DFT results

- Sc2AsTe (P63/mmc): DFT-r2SCAN ρ(300 K) for 8 nm × 8 nm wire from r2SCAN 29.7 micro-ohm cm
- MoPt2-type CrNi2, double counting: fixed, bands: r2scan, kelvin: 600: r²SCAN+DMFT at 600 K with a fixed double counting change in resistivity ρ on lowering the assumed scattering rate from Γ to Γ/10 77 %
- LaMoBO6 (P21): DFT-r2SCAN fraction of the positive contribution to thermal expansion canceled by modes with negative Grüneisen parameters at 300 K (r2SCAN) 6 %, direction-averaged CLTE at 300 K (full QHA with r2SCAN) 7.9 ×10⁻⁶ K⁻¹
- Sc3TaS7 (R-3, rhombohedral), (10-14) slab: DFT-r2SCAN E_vac − E_VBM 6.1 eV